DFT results

Calculations on a lanthanum substitutional on europium in tetragonal EuFe2Si2 (I4/mmm) (1 in 5) with DFT-r2SCAN (remark: doubtful) yield an electronic density of states near the Fermi level (within about 0.4 eV) of 1.311 states/eV per atom, a spin polarization near the Fermi level of 55.91 %, a total magnetic moment per cell of 43.53 μ_B and a maximum spin magnetic moment on a single atom of 6.721 μ_B.
Calculations on a germanium substitutional on silicon in tetragonal Ta2MoSi2 (P4/mbm) (1 in 12) with r²SCAN-L yield an electronic density of states near the Fermi level (within about 0.4 eV) of 0.576 states/eV per atom.
With DFT-HSE06, we obtain for a manganese substitutional on copper in cubic TiCu2 (Fd-3m) (1 in 16) an electronic density of states near the Fermi level (within about 0.4 eV) of 0.454 states/eV per atom, a spin polarization near the Fermi level of -2.66 % and a maximum spin magnetic moment on a single atom of 4.283 μ_B.
With DFT-PBEsol, we obtain for a neutral Cu vacancy (4-fold site) in MgCu2O4 (Imma) (28-atom cell) an electronic density of states near the Fermi level (within about 0.4 eV) of 0.689 states/eV per atom, a spin polarization near the Fermi level of -19.70 %, a total magnetic moment per cell of 2.193 μ_B and a maximum spin magnetic moment on a single atom of 0.403 μ_B.
With DFT-HSE06, we obtain for orthorhombic Sc6Ru5Sn (Immm) an electronic density of states near the Fermi level (within about 0.4 eV) of 0.301 states/eV per atom.
Calculations on a neutral native yttrium interstitial in tetragonal CaLa9Y2 (P4/mmm) (24-atom cell) with WC yield an electronic density of states near the Fermi level (within about 0.4 eV) of 1.369 states/eV per atom.
Calculations on a neutral germanium vacancy defect (site 1 of 12) in monoclinic ordered Sn0.125Ge0.75Si0.125 (Cm) (32-atom cell) with HISS yield an electronic density of states near the Fermi level (within about 0.4 eV) of 0.103 states/eV per atom.
With HSE12s, we obtain for orthorhombic Mg2Si (Pnma) an electronic density of states near the Fermi level (within about 0.4 eV) of 0.142 states/eV per atom.
Calculations on a sodium substitutional on strontium in monoclinic Ba2SrTaO6 (P21/c) (1 in 4) with DFT-HSE06 yield an electronic density of states near the Fermi level (within about 0.4 eV) of 0.634 states/eV per atom.
Calculations on orthorhombic SnSTe (Imma) with DFT-HSE06 yield an electronic density of states near the Fermi level (within about 0.4 eV) of 0.148 states/eV per atom.
With DFT-PBEsol, we obtain for tetragonal Ti2VSi2 (P4/mbm) an electronic density of states near the Fermi level (within about 0.4 eV) of 0.622 states/eV per atom.
With DFT-r2SCAN, we obtain for V5Se3S (Cm) an electronic density of states near the Fermi level (within about 0.4 eV) of 0.670 states/eV per atom and an E_mix (ref. V5Se4 and V5S4, both I4/m) of 4.752 meV atom⁻¹.
Calculations on a lithium substitutional on gallium in tetragonal LaScGa2 (P4/mmm) (12.5% Li) with HISS yield an electronic density of states near the Fermi level (within about 0.4 eV) of 0.432 states/eV per atom.
Calculations on orthorhombic Fr2PdSb (Amm2) with DFT-r2SCAN yield an electronic density of states near the Fermi level (within about 0.4 eV) of 0.637 states/eV per atom.
With DFT-r2SCAN, we obtain for a neutral aluminum vacancy defect (site 5 of 6) in tetragonal Ru4IrNiAl6 (P4mm) (48-atom cell) an electronic density of states near the Fermi level (within about 0.4 eV) of 0.579 states/eV per atom.
With mBEEF, we obtain for orthorhombic ordered CuTa0.5Nb1.5Sb3 (Fmm2) an electronic density of states near the Fermi level (within about 0.4 eV) of 0.540 states/eV per atom and an E_mix (ref. CuNb2Sb3 and CuTa2Sb3, both P-4m2) of -1.323 meV atom⁻¹.
With DFT-PBEsol, we obtain for rhombohedral Hf4Ti4C5 (R3m) an electronic density of states near the Fermi level (within about 0.4 eV) of 0.468 states/eV per atom.
With DFT (LDA), we obtain for a neutral Ti-on-Te antisite (next to 3 Hf) in a sheet of Hf2TiSe2Te4 (27-atom cell) an electronic density of states near the Fermi level (within about 0.4 eV) of 0.604 states/eV per atom.
Calculations on Zn substituting for Ag (site 3 of 4) in Ag2F5 (P-1) (1 in 8) with DFT-PBEsol yield an electronic density of states near the Fermi level (within about 0.4 eV) of 0.248 states/eV per atom.
Calculations on a neutral phosphorus vacancy defect (site 1 of 2) in monoclinic In3Ga3P2Sb4 (Cm) (36-atom cell) with DFT-PBEsol yield an electronic density of states near the Fermi level (within about 0.4 eV) of 0.238 states/eV per atom.
Calculations on a cobalt substitutional on nickel in hexagonal NbNiB (P-62m) (1 in 9) with DFT-PBEsol yield an electronic density of states near the Fermi level (within about 0.4 eV) of 0.621 states/eV per atom, a spin polarization near the Fermi level of -0.89 %, a total magnetic moment per cell of 0.339 μ_B and a maximum spin magnetic moment on a single atom of 0.240 μ_B.
With DFT-r2SCAN, we obtain for Au substituting for Cu (site 2 of 3) in MoCu5 (P4/mmm) (1 in 45) (remark: doubtful) an electronic density of states near the Fermi level (within about 0.4 eV) of 0.462 states/eV per atom.
With r²SCAN+SOC, we obtain for a neutral tin vacancy defect in tetragonal ordered Sn0.25Ge0.75 (I-42d) (32-atom cell) an electronic density of states near the Fermi level (within about 0.4 eV) of 0.191 states/eV per atom.
Calculations on YbFe4Ge2 (P42/mnm) with rMS-RPBEl (remark: 4f moments left out) yield an electronic density of states near the Fermi level (within about 0.4 eV) of 0.829 states/eV per atom, a spin polarization near the Fermi level of -23.00 % and a maximum spin magnetic moment on a single atom of 1.864 μ_B.
With DFT-HSE06, we obtain for cubic TiCr2 (Fd-3m) an electronic density of states near the Fermi level (within about 0.4 eV) of 0.382 states/eV per atom.
Calculations on a neutral native germanium interstitial in monoclinic Ge6Si5C3 (Cm) (28-atom cell) with r²SCAN+SOC yield an electronic density of states near the Fermi level (within about 0.4 eV) of 0.112 states/eV per atom.
With SOGGA11, we obtain for neutral antisite aluminum on the copper sublattice in hexagonal TiCuAl (P-6m2) (36-atom cell) an electronic density of states near the Fermi level (within about 0.4 eV) of 0.722 states/eV per atom.
Calculations on cubic IrPt7 (Fm-3m) with r²SCAN+SOC yield an electronic density of states near the Fermi level (within about 0.4 eV) of 1.359 states/eV per atom.
Calculations on a neutral Ba-on-In antisite (site 3 of 3) in BaAg6In6 (C2/m) (26-atom cell) with r²SCAN+SOC yield an electronic density of states near the Fermi level (within about 0.4 eV) of 0.336 states/eV per atom.
Calculations on In substituting for Au in Sr3Au2 (R-3) (1 in 12) with DFT-PBEsol yield an electronic density of states near the Fermi level (within about 0.4 eV) of 0.725 states/eV per atom.
With DFT-r2SCAN, we obtain for tetragonal Au4Cu (I4/mmm) (remark: doubtful) an electronic density of states near the Fermi level (within about 0.4 eV) of 0.250 states/eV per atom.
Calculations on SrCuTiH6 (F-43m) with DFT-PBEsol yield an electronic density of states near the Fermi level (within about 0.4 eV) of 0.592 states/eV per atom, a spin polarization near the Fermi level of 67.21 % and a maximum spin magnetic moment on a single atom of 0.794 μ_B.